Simulation summary

* ZrO2:La (Pca2₁, 6.25% cation-site substitution, 1.56% of O sites vacant for charge balance), (001) film, -1% epitaxial strain, one Zr30La2O63 SQS supercell: r2SCAN+rVV10 effective coordination number of La 6.6
* La,V-codoped polar orthorhombic HfO2 (Pca2₁) with 9.38% La and 9.38% V on the cation sites, fully relaxed, single Hf26La3V3O64 SQS: r2SCAN+rVV10 (remark: the polar phase is strongly distorted) effective coordination number of La 6.8, mean bond length of La 2.385 Å, effective coordination number of Hf 6.2, mean bond length of Hf 2.116 Å, effective coordination number of V 4.5, mean bond length of V 1.807 Å
* La/P co-doped tetragonal Hf0.5Zr0.5O2 (P42/nmc) with 9.38% La and 9.38% P on the cation sites, fully relaxed, single Hf13Zr13La3P3O64 SQS: r2SCAN+rVV10 (remark: the tetragonal cell is distorted, and is tetragonal only on average) effective coordination number of La 7.4, mean bond length of La 2.420 Å, effective coordination number of Hf 6.1, mean bond length of Hf 2.114 Å, effective coordination number of Zr 6.1, mean bond length of Zr 2.128 Å